Compound; Symmetry; Case; Functional; Result
BaLa3O3; #5; -; r2SCAN; calculated band gap Eg 0.00 eV
Sr3WCr2MnCu2; #164; spin-restricted; r2SCAN; E_f 0.22 eV/atom
Co2Zr2TaN5; #8; -; r²SCAN+rVV10; E_f -1.13 eV/atom
InGeSb; #62; start: HSE06; G₀W₀@HSE06 with spin-orbit coupling; "classification margin from one-shot GW 0.48 eV; E_inv (G0W0, negative for inverted bands) -0.48 eV; lasting inversion energy from one-shot GW -0.48 eV"